Calculated properties

According to transition-state theory on HSE06-D3(BJ)//r²SCAN+rVV10, the reaction N-H* + Mo(NtBu)2(NMe2)2 → N-Mo(NtBu)2(NMe2)* + HNMe2 (Mo(NtBu)2(NMe2)2 = bis(tert-butylimido)bis(dimethylamido)molybdenum) on a-Si<sub>3</sub>N<sub>4</sub> with 4.3 NH<sub>2</sub>/nm² and 4.3 NH/nm² (cell footprint 2.33 nm², gas pressure set to 10 Pa) (remark: r2SCAN+rVV10 missed its lab check on sticking probabilities; its edge-sharing tetrahedra may be unusually reactive; one patch of a glass that a learned potential made; the slab has a lower form) has a log10 of the net rate per site in s⁻¹, ignoring competing reactions (150 °C) of 0.5, a log10 of the net rate per site in s⁻¹, ignoring competing reactions (250 °C) of -0.6, a log10 of the net rate per site in s⁻¹, ignoring competing reactions (350 °C) of -1.3 and a log10 of the net rate per site in s⁻¹, ignoring competing reactions (450 °C) of -1.8.